Q: What does r2SCAN-D4//ωB97X-D3(BJ) give for the gas-phase dissociative electron attachment e⁻ + CoCp(NCMe) → CoCp⁻ + MeCN (NCMe: acetonitrile) (remark: not checked against measurements; a ground state's spin is unsure; a structure keeps a stray imaginary mode)?
A: The thermochemical threshold energy at 0 K is 0.98 eV.

Task: estimate the B2GP-PLYP-D3(BJ)//ωB97X-D3(BJ) result for the gas-phase dissociative electron attachment e⁻ + LaPhCl2 → LaCl2⁻ + Ph (remark: not checked against measurements).
Answer: thermochemical threshold energy at 0 K 2.16 eV